[optB88-vdW//rev-vdW-DF2] surface reaction Al(CH3)3* + ZrF4* → Al(CH3)3F* + ZrF3* on Al-terminated D0_23-ZrAl3(110) (remark: the same calculation in rev-vdW-DF2 missed its lab check; the barrier may be too low, as DFT didn't follow the whole path): Ea relative to separately adsorbed reactants = 1.42 eV
[ωB97M-V with measured sublimation enthalpies and rev-vdW-DF2's formation energy of the solid] the reaction 2 Co(iPr-amd)2(g) + SiHCl3(g) + H2(g) → Co2Si(s) + 3 HiPr-amd(g) + CH3CH(CH3)NCCH2(g) + CH3CN(g) + 1/2 C2H4(g) + 3 HCl(g), HiPr-amd: N,N'-diisopropylacetamidine, iPr-amd: N,N'-diisopropylacetamidinate (remark: this method missed its lab check): ΔHr at 298 K = 2.05 eV
[RPBE//rev-vdW-DF2] elementary step Ir(CO)* → CO* + Ir* on an Si-terminated IrSi(011) slab (lattice setting b < a < c) carrying 15.3 preadsorbed Si per nm², surface cell area 1.57 nm² (remark: the surface itself rearranges; an adsorbed state may be short-lived; the barrier may be far too high, as the path may not begin at the reactant's lowest pose; the layer is metastable; only an estimate, as no saddle converged; the top lies below the separated reactants or products): reverse barrier height, Eb,rev, from products at infinite separation on the surface = -0.38 eV
[RPBE//rev-vdW-DF2] dissociation of adsorbed (CH3)2NNH2 into adsorbed CH3N(CH2)NH2 and H on NH-precovered Ir(111) (7.8 NH per nm²), surface cell area 1.03 nm² (remark: the layer has a lower arrangement that the search missed): reaction barrier measured from the adsorbed reactant = 1.91 eV, Ea,app (from the gas-phase reactant) = 1.83 eV
[r2SCAN+rVV10 on r2SCAN geometries] excess La atom in non-crystalline Y2Si2O7, ground-state site in each structural model, averaged over models (remark: not checked against measurements; a learned potential made the glass): ε(+3/+1) − Ev = 3.27 eV
[r2SCAN+rVV10] α-cristobalite SiO2(101) at a coverage of 4.9 NH2 nm⁻², band of the Si-N stretch of NH2 bonded to Si (one mode per cell) at the reacting site after the step N-H* + Hf(NEtMe)4 → N-Hf(NEtMe)3* + HNEtMe, cell area 1.6 nm² (remark: one of several forms of this termination; the product may have lower forms): mean length of the bonds involved in the stretch = 1.684 angstrom, bond-parallel Cartesian force constant k∥ between the two bonded atoms = 25.1 eV/Å², portion of the band attributable to the stated motion = 75 %
[LAK on r2SCAN geometries] amorphous In-Ga mixed oxide with a molar In-to-Ga ratio of 1:5, Ga atom (bonded to 4 O; 3.19 Å from the defect) at interstitial H (charge +1; as a hydroxyl; nearest metals Ga at 2.5 Å, Ga at 2.6 Å, In at 2.7 Å, Ga at 3.2 Å and Ga at 3.4 Å) (remark: such values missed their lab check; a learned potential made the glass; includes a lasting rearrangement of the glass): NQCC C_Q for Ga-71 = -13.2 MHz
[ωB97X-D3(BJ)] gaseous VH(NHMe)3, name: hydridotris(methylamido)vanadium: zero point energy (ZPE) = 4.581 eV
[HSE06 + one-dimensional multiphonon theory] GaN (gallium mononitride), germanium at the gallium position adjacent to iron at the gallium position, total magnetic moment 5 μB for q = +1 and 4 μB for q = 0 (remark: other routes probably dominate; such values missed their lab check badly, and real capture can be far faster): direct nonradiative multiphonon hole capture cross section at T = 450 K, initial charge state 0 = 6.8e-24 cm², direct multiphonon hole capture coefficient at room temperature for the defect in charge state 0 = 1.4e-17 cm³/s, apparent activation energy Eσ for hole capture at charge 0, from the cross-section near 300 K = 0.07 eV
[rev-vdW-DF2//r2SCAN+rVV10] WCl5 adsorbed on a free monolayer of MoS2, with one top S in 16 missing, coverage 0.72 per nm², intact (remark: not checked against measurements; at best metastable, as a reacted form is lower in r2SCAN+rVV10): adsorption energy, defined as E(adsorbate/surface) − E(surface) − E(free adsorbate) = -0.55 eV
[r2SCAN] H diffusion along the Σ5 (210)[001] symmetric tilt grain boundary in bcc W (remark: this method missed its lab check): solute segregation energy from the preferred site in bulk tungsten (negative for binding) = -1.02 eV
[HSE06-D3//r2SCAN+rVV10] W(NtBu)2(NMe2)2 adsorbed on bare β-Si3N4(0001), molecular adsorbate, areal density 0.67 nm⁻² (remark: not checked against measurements; partly dissociated, with a bond stretched by over 18%; the surface is metastable, as it has a lower form): adsorption energy, defined as E(adsorbate/surface) − E(surface) − E(free adsorbate) = -5.99 eV
[harmonic transition-state theory on RPBE//rev-vdW-DF2] the reaction HCl* → Cl* + H* on Si-terminated TaSi2(10-12) precovered with 5.2 Cl per nm², 1.53 nm² cell: log10 of the rate constant of the forward reaction in s⁻¹ at 200 °C = 8.7, log10 of the rate constant of the forward reaction in s⁻¹ at 300 °C = 9.4, log10 of the rate constant of the forward reaction in s⁻¹ at 400 °C = 9.8, 300 °C reverse rate constant per site at unit coverages, log10(k/s⁻¹) = -0.2
[r2SCAN+rVV10] one adsorbed Zr atom on an Nb(110) substrate (remark: this method missed its lab check on metal adatoms): adatom adsorption energy E_ads (gas-phase atom as zero, negative if bound) = -5.265 eV
[LAK with a full core hole on r2SCAN geometries] amorphous In-Zn oxide (In:Zn = 2:1), O atom (neighbours Zn at 1.88 Å (which has 5 O), Zn at 1.90 Å (4 O), In at 2.05 Å (5 O)), defect-free, quenched sample 8, 1 eV broadening, energy scale calibrated to ZnO's measured peak (remark: such values missed their lab check; a learned potential made the glass): O K-edge absorption onset at a cross section of 0.25 Mb = 531.19 eV, center of gravity of the O K-edge absorption from 528 to 548 eV = 538.55 eV, O K-edge XAS peak position (1st of 5 peaks) = 533.2 eV, photon energy of O K-edge absorption peak 2 of 5 = 536.2 eV, O K-edge absorption peak energy (3rd of 5 peaks) = 540.8 eV, O K-edge NEXAFS peak position (4th of 5) = 544.3 eV
[r2SCAN] amorphous Ga-Zn mixed oxide with a molar Ga-to-Zn ratio of 1:2, Zn atom (neighbours O at 1.91, 1.93, 2.11 and 2.48 Å; nearest metal Ga at 2.87 Å; 1.88 Å from the defect) at an O vacancy (charge +1; the missing O was bonded to 1 Ga and 2 Zn; nearest metals Ga at 1.6 Å, Zn at 1.9 Å, Zn at 2.1 Å, Ga at 2.9 Å and Zn at 3.4 Å) (remark: a learned potential made the glass; this form is never the stable one in HSE06): s-channel spin population in the atom's projector augmented-wave sphere = 0.005 electrons, p-projected spin density integrated over the atomic PAW sphere = 0.024 electrons, d spin density integrated over the atom's PAW sphere = 0.027 electrons
[HISS] c-diindium trioxide, vacancy on the oxygen sublattice adjacent to hafnium at the indium position, 6-fold O-coordinated In site, mean distance 2.19 Å, total magnetic moment 0 μB for q = +3 and 1 μB for q = +2 (remark: the pair isn't bound at some charges; this method missed its lab check): ε(+3/+2) − Ev = 2.99 eV, Ec − ε(+3/+2) = 0.55 eV
[LAK ΔSCF on r2SCAN geometries] m-HfO2(010) between Mo(110) electrodes, O atom (bonded to 3 Hf at 2.06 to 2.08 Å; 2.5 Å from the defect's centre; 3.5 Å into the monoclinic HfO2(010) from the electrode's outer plane) at an O vacancy (4.0 Å into the monoclinic HfO2(010) from the electrode's outer plane) in a stack (remark: atoms' shifts narrowly missed their lab check; one small model of the interface; the oxide's binding energies are probably too high): O 1s CEBE (zero at EF, scale calibrated to one measured line) = 530.87 eV
[RPBE//rev-vdW-DF2] MoOCl4* → MoCl4* + O* on Mo(110) precovered with 14.3 Al/nm², surface cell area 1.12 nm² (remark: it may split as it lands; the saddle has no imaginary mode on a rigid slab): reaction barrier measured from the adsorbed reactant = 0.49 eV
[HSE06-D3(BJ)//r2SCAN+rVV10] (-111) surface of monoclinic HfO2, hydroxylated with 2.3 terminal and 2.3 bridging OH per nm², reaction O-H* + SiMeCl3 → O-SiMeCl2* + HCl (first ligand exchange), 1.31 nm² supercell (remark: not checked against measurements; that state lies past the path's highest saddle): E(pre-reaction complex) − E(surface) − E(gas-phase reactant) = -1.48 eV
[r2SCAN] amorphous multicomponent oxide with In, Ga and Zn cations in a mole ratio of 1:3:2, O atom (bonded to 2 Ga and 1 Zn; 3.00 Å from the defect) at an O vacancy with one H 2.6 Å away (charge -1; as H on metal; the missing O was bonded to 1 Ga and 3 Zn; the metals nearest to the vacant site are Ga at 1.5 Å, Zn at 1.7 Å, Zn at 1.8 Å, Zn at 3.0 Å and Ga at 3.3 Å) (remark: such values missed their lab check; a learned potential made the glass; metals trap two of the electrons, and in HSE06 such forms are almost never as stable as charge +1): nuclear quadrupole coupling constant C_Q of ¹⁷O = 2.87 MHz, EFG tensor asymmetry = 0.69
[r2SCAN ΔSCF on r2SCAN+rVV10 geometries] a-InGaZnO4 with OH coverage of 6.9 nm⁻², Zr atom (in C6H16N2Zr; bonded to 2 N, and to 2 O of the surface) of the adsorbed product of the step O-H* + O-Zr(NEtMe)3* → (O)2Zr(NEtMe)2* + HNEtMe (earlier: Zr(NEtMe)4 binds at O-H and loses NEtMe as HNEtMe), surface concentration Γ = 0.86 nm⁻² (remark: not checked against measurements; one small patch, and a learned potential made the glass; the surface is metastable, as it has a lower form; the product may have lower forms; less sure for a transition metal in a compound): core-level Zr 3d5/2 binding-energy shift (relative to Zr bonded to 4 N in gaseous Zr(NEtMe)4) = 0.07 eV, initial-state part of the Zr 3d5/2 shift (relative to Zr bonded to 4 N in gaseous Zr(NEtMe)4) = 0.53 eV, final-state (screening) part of the Zr 3d5/2 shift (relative to Zr bonded to 4 N in gaseous Zr(NEtMe)4) = -0.46 eV
[HSE06] HfZrO4 (hafnium zirconate) [Pc, monoclinic], tantalum at the hafnium position, total magnetic moment 0 μB for q = +1 and 1 μB for q = 0 (remark: such energies were too low in their lab check): Eem^vert (e⁻ capture, initial q = +1) = 0.12 eV, vertical absorption energy for exciting an electron from the defect at charge 0 to the conduction band = 1.89 eV
[r2SCAN+rVV10 with HSE06 band edges] Al2SbAs [P-4m2, tetragonal], fluorine at the antimony position, ordered phase of the alloy, optimal growth conditions for incorporation, chemical potentials of -5.22 eV (F) and -0.48 eV (Sb) relative to their elemental references (remark: not checked against measurements): energy of formation for net charge +2 with the electron chemical potential at the VBM = 1.70 eV, energy of formation for net charge +1 with the electron chemical potential at the VBM = 2.02 eV, energy of formation for net charge 0 with the electron chemical potential at the VBM = 2.08 eV, energy of formation for net charge -2 with the electron chemical potential at the VBM = 5.42 eV, formation energy with the Fermi level at midgap = 2.08 eV